DFT results

[PBEsol] TaSi2C3 (I-4m2): heat of formation = 0.08 eV atom⁻¹
[PBEsol] ScV3As5 (P-62m): heat of formation = 0.04 eV atom⁻¹
[PET-MAD-S 1.6 (machine-learned potential)] CsRbAgInCl6 (F-43m): heat of formation = -1.67 eV atom⁻¹
[PBE] Ti3PtS8 (R-3m): heat of formation = -0.98 eV atom⁻¹
[PBE] BiPb2TaO6 (Pmm2) (remark: doubtful: it includes the strain energy of another functional's geometry): heat of formation = -1.61 eV atom⁻¹
[vdW-DF-cx] WVSeTe3 (P3m1) (remark: doubtful: it includes the strain energy of another functional's geometry): heat of formation = -0.24 eV atom⁻¹
[rSCAN] TiSiC2 (P3m1) (remark: doubtful: it includes the strain energy of another functional's geometry): heat of formation = -0.26 eV atom⁻¹
[PBE] Mn2SSe (C222): heat of formation = -0.57 eV atom⁻¹